PBE predicts that a sheet of lead(II) oxide (PbO) (+6% in-plane uniaxial strain perpendicular to the shortest lattice vector) has an IP of 4.52 eV.
RPBE gives a sheet of NbReS4 an IP of 5.64 eV.
HSE06 predicts that a sheet of ordered Zr0.5Ti0.5S3 (strained +1.5% along both in-plane axes) (remark: doubtful) has an IP of 6.43 eV.
PBEsol gives a sheet of ordered InTe0.5Se0.5 (+1% in-plane uniaxial strain perpendicular to the shortest lattice vector) (remark: doubtful) an IP of 5.33 eV.
SCAN predicts that a sheet of Ge2S5SbSc (strained +1.5% along both in-plane axes) (remark: doubtful) has an IP of 6.75 eV.
r2SCAN gives a sheet of SbScSeTe2 (remark: doubtful) an IP of 5.33 eV.
WC gives a sheet of chromium sulfide bromide (CrSBr) (+2.4% in-plane uniaxial strain perpendicular to the shortest lattice vector, other dimensions fixed) an IP of 6.01 eV.
PBEsol gives a sheet of In2GaS3 an IP of 6.24 eV.